crystal  case  method  remark  result
V_O–N complex near the SiO₂/polar GaN interface  0.7 Å into the amorphous SiO2 from interface 1, the Ga face, (0001), of GaN against SiO2  HSE06 hybrid DFT  one site in one model  net spin polarization N↑ − N↓ in charge state -1 0.00 μ_B; shortest bond length of the N atom, to Si, charge state -1 1.705 Å; intrinsic atomic orbital (IAO) partial charge of N in charge state -1 -0.98 e
one F atom on free-standing monolayer h-BN with a single-ring six-atom nanopore  where it lands  rev-vdW-DF2 on r2SCAN+rVV10 geometries  -  total spin moment M_s 1 μ_B
C on O's site with added H near the interface of amorphous Al2O3 on β-Ga2O3(-201)  0.8 Å into the β-Ga2O3 from interface 1  HSE06 hybrid DFT  one site in one model; the passivant doesn't stay bonded at the defect  net spin polarization N↑ − N↓ in charge state +3 0.00 μ_B
interstitial H near the interface of pseudomorphic In0.5Ga0.5As on InP(001)  1.1 Å into the InP from interface 1, bonded to 1 P at charge +1, bonded to 2 In at charge -1  HSE06 hybrid DFT  one site in one model; its depth differs with its charge  net spin polarization N↑ − N↓ in charge state +1 0.00 μ_B; shortest bond length of the H atom, to P, charge state +1 1.419 Å; intrinsic atomic orbital (IAO) partial charge of H in charge state +1 -0.04 e
N substituting for the Ge atom at a dangling-bond site (three Ge back bonds) near the SiO₂/Ge(001) interface  1.0 Å into the Ge from interface 2  HSE06 hybrid DFT  one site in one model  net spin polarization N↑ − N↓ in charge state 0 0.00 μ_B; shortest bond length of the N atom, to Ge, charge state 0 1.925 Å; intrinsic atomic orbital (IAO) partial charge of N in charge state 0 -0.84 e
C on N's site with added H near the interface of Al2O3 on GaN(0001)  1.5 Å into the GaN from interface 1, the Ga face, (0001), of GaN against Al2O3  HSE06 hybrid DFT  one site in one model; its depth differs with its charge  net spin polarization N↑ − N↓ in charge state +3 1 μ_B; largest local magnetic moment by Hirshfeld analysis, on C, charge state +3 0.47 μ_B
one O2 molecule on free-standing monolayer 1H-MoS2 with a vacancy of one Mo and three of its S neighbours (cut from the upper face)  in its physisorption well on the upper side  rev-vdW-DF2 on r2SCAN+rVV10 geometries  the defect has reconstructed, with an atom moved to another site; the molecule can also react with the sheet  total spin moment M_s 2 μ_B
H-decorated P_Si near the interface of SiO₂ on Si(001), interface model 3  0.3 Å into the Si from interface 1  HSE06 hybrid DFT  one site in one model  net spin polarization N↑ − N↓ in charge state +1 1 μ_B; largest local magnetic moment by Hirshfeld analysis, on Si, charge state +1 0.49 μ_B
In adatom defect on a suspended 1T-SnSe₂ monolayer  -  HSE06 hybrid DFT  a carrier spreads over the cell; such sites, shapes and spins missed their lab check  M_tot (spin only, q = 0) 1 μ_B; d(In–Se) to the nearest neighbour at q = 0 3.04 Å; out-of-plane height of In above the monolayer's outer atomic plane in the 0 charge state 2.11 Å; Bader (QTAIM) charge of the In atom, q = 0 0.66 e
O vacancy near the interface of HfO2/SiO2 on Si(001) (model 2)  2.4 Å into the amorphous SiO2 from interface 3, the second interface of SiO2 with HfO2, at a site bonded to 2 Si  HSE06 hybrid DFT  one site in one model  net spin polarization N↑ − N↓ in charge state +2 0.00 μ_B; shortest Si-Si distance across the vacancy in charge state +2 5.21 Å
H interstitial near the o-HfO₂(100)/a-SiO₂ interface  6.4 Å into the amorphous SiO2 from interface 1, bonded to 1 O at charge +1, bonded to 1 Si at charge -1  HSE06 hybrid DFT  one site in one model  net spin polarization N↑ − N↓ in charge state +1 0.00 μ_B; shortest bond length of the H atom, to O, charge state +1 1.049 Å; intrinsic atomic orbital (IAO) partial charge of H in charge state +1 0.40 e
defect complex of an oxygen vacancy and an added hydrogen atom near the a-ZrO₂/a-SiO₂ heterointerface  0.3 Å into the amorphous ZrO2 from interface 1  HSE06 hybrid DFT  one site in one model; its depth differs with its charge  net spin polarization N↑ − N↓ in charge state -1 0.00 μ_B; shortest bond length of the H atom, to Zr, charge state -1 1.976 Å; intrinsic atomic orbital (IAO) partial charge of H in charge state -1 -0.28 e
near-interface V_Al, SiO₂ on the polar faces of Al₀.₂₅Ga₀.₇₅N  3.1 Å into the Al0.25Ga0.75N from interface 1, the metal face, (0001), of Al0.25Ga0.75N against SiO2, at a site bonded to 4 N  HSE06 hybrid DFT  one site in one model; the defect moves or rebonds away from this site  net spin polarization N↑ − N↓ in charge state +3 0.00 μ_B; shortest N-N distance across the vacancy in charge state +3 1.12 Å
missing nitrogen atom with 2 added hydrogen atoms near the interface of Si₃N₄ with the polar faces of GaN  1.4 Å into the GaN from interface 1, the Ga face, (0001), of GaN against Si3N4  HSE06 hybrid DFT  one site in one model; its depth differs with its charge  net spin polarization N↑ − N↓ in charge state 0 1 μ_B; largest local magnetic moment by Hirshfeld analysis, on Ga, charge state 0 0.19 μ_B
V_O+F near the SiO₂/4H-SiC polar-face interfaces  2.6 Å into the amorphous SiO2 from interface 1, the Si face, (0001), of 4H-SiC against SiO2  HSE06 hybrid DFT  one site in one model; the passivant doesn't stay bonded at the defect  net spin polarization N↑ − N↓ in charge state 0 1 μ_B; shortest bond length of the F atom, to Si, charge state 0 1.609 Å; intrinsic atomic orbital (IAO) partial charge of F in charge state 0 -0.53 e; largest local magnetic moment by Hirshfeld analysis, on C, charge state 0 0.65 μ_B
defect complex of an oxygen vacancy and an added nitrogen atom near the a-HfO₂/a-InGaZn₄O₇ heterointerface  2.7 Å into the amorphous InGaZn4O7 from interface 1  HSE06 hybrid DFT  one site in one model; the defect moves or rebonds away from this site; its depth differs with its charge  net spin polarization N↑ − N↓ in charge state +4 1 μ_B; shortest bond length of the N atom, to O, charge state +4 1.309 Å; intrinsic atomic orbital (IAO) partial charge of N in charge state +4 0.13 e; largest local magnetic moment by Hirshfeld analysis, on N, charge state +4 0.53 μ_B
an N vacancy near the interface of SiO2 on Si3N4 (model 2)  6.3 Å into the amorphous Si3N4 from interface 2, at a site bonded to 3 Si  HSE06 hybrid DFT  one site in one model  net spin polarization N↑ − N↓ in charge state +2 1 μ_B; shortest Si-Si distance across the vacancy in charge state +2 3.11 Å; largest local magnetic moment by Hirshfeld analysis, on Si, charge state +2 0.62 μ_B
C on O's site with added H near the interface of amorphous HfO2 on amorphous In3GaZn2O8  0.5 Å into the amorphous In3GaZn2O8 from interface 1  HSE06 hybrid DFT  one site in one model; the passivant doesn't stay bonded at the defect  net spin polarization N↑ − N↓ in charge state +3 0.00 μ_B
near-interfacial V_O in an amorphous ZrO₂/Al₂O₃ bilayer, both layers amorphous  0.0 Å into the amorphous Al2O3 from interface 1, at a site bonded to 2 Al + 1 Zr  HSE06 hybrid DFT  one site in one model  net spin polarization N↑ − N↓ in charge state 0 0.00 μ_B; shortest Al-Al distance across the vacancy in charge state 0 2.75 Å
near-interfacial indium vacancy in the Al₂O₃/In₀.₅Ga₀.₅As(110) system  7.0 Å into the In0.5Ga0.5As from interface 2, the lower (110) face of In0.5Ga0.5As against Al2O3, at a site bonded to 4 As  HSE06 hybrid DFT  one site in one model; the defect moves or rebonds away from this site  net spin polarization N↑ − N↓ in charge state +1 0.00 μ_B; shortest As-As distance across the vacancy in charge state +1 2.48 Å
interstitial-type O defect near the boundary of non-crystalline Al₂O₃ on non-crystalline InGa₃Zn₂O₈  4.4 Å into the amorphous InGa3Zn2O8 from interface 1, bonded to 1 In + 2 O at charge +2, bonded to 1 Ga + 1 In + 1 Zn at charge -2  HSE06 hybrid DFT  one site in one model  net spin polarization N↑ − N↓ in charge state 0 0.00 μ_B; O–O bond length, the shortest bond of the O atom, in charge state 0 1.481 Å; intrinsic atomic orbital (IAO) partial charge of O in charge state 0 -0.54 e
interstitial O near the interface of Hf₀.₅Zr₀.₅O₂/SiO₂ on Si(001)  0.7 Å into the amorphous SiO2 from interface 2, the first interface of SiO2 with Hf0.5Zr0.5O2, bonded to 1 Hf + 2 Zr at charge 0, bonded to 1 Hf + 2 Si at charge -2  HSE06 hybrid DFT  one site in one model; its depth differs with its charge  net spin polarization N↑ − N↓ in charge state -1 1 μ_B; shortest bond length of the O atom, to Si, charge state -1 1.799 Å; intrinsic atomic orbital (IAO) partial charge of O in charge state -1 -0.55 e; largest local magnetic moment by Hirshfeld analysis, on O, charge state -1 0.65 μ_B
a Ga dangling bond (backed by three N) with Mg in place of the Ga near the interface of HfO2 on GaN(0001)  0.7 Å into the GaN from interface 1, the Ga face, (0001), of GaN against HfO2  HSE06 hybrid DFT  one site in one model  net spin polarization N↑ − N↓ in charge state 0 0.00 μ_B; shortest bond length of the Mg atom, to N, charge state 0 1.988 Å; intrinsic atomic orbital (IAO) partial charge of Mg in charge state 0 1.64 e
an extra Ag atom in silicon-rich hydrogenated amorphous silicon nitride (SiN:H) with 13% H  charge 0, mean over cells' lowest sites  r2SCAN meta-GGA  the glass is a bond-switching model; the guest binds to a flaw of the glass in some cells  total magnetization 1 μ_B